DFT results

HSE06@PBE predicts that Y₂O₂Se in P-3m1 (-2% uniaxial strain along [0001]) has a calculated minimum vertical band gap of 3.501 eV.